Within r2SCAN, B in Si(001) at +3% strain under As at Δμ = −0.08 eV is found to have a Δμ at which the surface clears of -0.908 eV, a mean surface stress of 2.01 N/m, a distance to the nearest phase transition of 0.77 eV and a ΔE<sub>seg</sub> of 0.102 eV.